When Zr5TaSi4 (P4/m) is calculated with r2SCAN meta-GGA, the r.m.s. amplitude of thermal vibration of Zr along the c-axis at T = 298 K is 0.061 Å, the Zr RMS displacement ⊥ c at 298 K is 0.058 Å, the r.m.s. amplitude of thermal vibration of Ta along the c-axis at T = 298 K is 0.069 Å, the Ta RMS displacement ⊥ c at 298 K is 0.053 Å, the r.m.s. amplitude of thermal vibration of Si along the c-axis at T = 298 K is 0.066 Å and the Si RMS displacement ⊥ c at 298 K is 0.063 Å.